cubic Al2CsI6F (Pa-3) by DD-r²SCANH with spin-orbit coupling → energy by which the lowest direct gap exceeds the band gap with the DD-r2SCANH functional 0.00 eV
YFe3RhAs12 (R-3) by DD-r²SCANH with spin-orbit coupling → energy by which the lowest direct gap exceeds the band gap with the DD-r2SCANH functional 0.46 eV
LiVF6 (R-3) by DD-r²SCANH → energy by which the lowest direct gap exceeds the band gap with the DD-r2SCANH functional 0.00 eV
monoclinic GaInCdGeN4 (Pc) by DD-r²SCANH with spin-orbit coupling → energy by which the lowest direct gap exceeds the band gap with the DD-r2SCANH functional 0.00 eV
MgWO4 (Cmmm) by DD-r²SCANH with spin-orbit coupling → energy by which the lowest direct gap exceeds the band gap with the DD-r2SCANH functional 0.00 eV
tetragonal Ga2InP3 (I-4m2) by DD-r²SCANH with spin-orbit coupling → energy by which the lowest direct gap exceeds the band gap with the DD-r2SCANH functional 0.00 eV
monoclinic TiBiF7 (P21) by DD-r²SCANH with spin-orbit coupling → energy by which the lowest direct gap exceeds the band gap with the DD-r2SCANH functional 0.07 eV
triclinic Ga4Te3Se3 (P1) by DD-r²SCANH with spin-orbit coupling → energy by which the lowest direct gap exceeds the band gap with the DD-r2SCANH functional 0.02 eV
triclinic Mo2LiNaO2Br2F8 (P-1) by DD-r²SCANH with spin-orbit coupling → energy by which the lowest direct gap exceeds the band gap with the DD-r2SCANH functional 0.00 eV
cubic CoSbSe (P213) by DD-r²SCANH with spin-orbit coupling → energy by which the lowest direct gap exceeds the band gap with the DD-r2SCANH functional 0.17 eV
Nb3TeBr4Cl3 (P3m1) by DD-r²SCANH with spin-orbit coupling → energy by which the lowest direct gap exceeds the band gap with the DD-r2SCANH functional 0.00 eV
tetragonal BiSrCs (P4/nmm) by DD-r²SCANH with spin-orbit coupling → energy by which the lowest direct gap exceeds the band gap with the DD-r2SCANH functional 0.00 eV
monoclinic GaRbCs2OS2 (P21/c) by DD-r²SCANH with spin-orbit coupling → energy by which the lowest direct gap exceeds the band gap with the DD-r2SCANH functional 0.12 eV
Be2GeS4 (P-42m) by DD-r²SCANH with spin-orbit coupling → energy by which the lowest direct gap exceeds the band gap with the DD-r2SCANH functional 0.00 eV
monoclinic HfO2 (P21/c) by DD-r²SCANH with spin-orbit coupling → energy by which the lowest direct gap exceeds the band gap with the DD-r2SCANH functional 0.07 eV
orthorhombic BeMg2S3 (Imm2) by DD-r²SCANH → energy by which the lowest direct gap exceeds the band gap with the DD-r2SCANH functional 0.16 eV
monoclinic V4CaO11 (C2/m) by DD-r²SCANH → energy by which the lowest direct gap exceeds the band gap with the DD-r2SCANH functional 0.05 eV
palmierite-type Ba3P2O8 by DD-r²SCANH with spin-orbit coupling → energy by which the lowest direct gap exceeds the band gap with the DD-r2SCANH functional 0.04 eV
cubic FrH (Fm-3m) by DD-r²SCANH with spin-orbit coupling → energy by which the lowest direct gap exceeds the band gap with the DD-r2SCANH functional 0.00 eV
trigonal WAl2O6 (P-31m) by DD-r²SCANH with spin-orbit coupling → energy by which the lowest direct gap exceeds the band gap with the DD-r2SCANH functional 0.51 eV
orthorhombic Ag2RaGeO4 (I222) by DD-r²SCANH with spin-orbit coupling → energy by which the lowest direct gap exceeds the band gap with the DD-r2SCANH functional 1.11 eV
monoclinic GaRb2CsOS2 (P21/c) by DD-r²SCANH with spin-orbit coupling → energy by which the lowest direct gap exceeds the band gap with the DD-r2SCANH functional 0.05 eV
rhombohedral Co2NiCaO6 (R-3) by DD-r²SCANH → energy by which the lowest direct gap exceeds the band gap with the DD-r2SCANH functional 0.03 eV
rock-salt CaTe (Fm-3m) by DD-r²SCANH with spin-orbit coupling → energy by which the lowest direct gap exceeds the band gap with the DD-r2SCANH functional 1.25 eV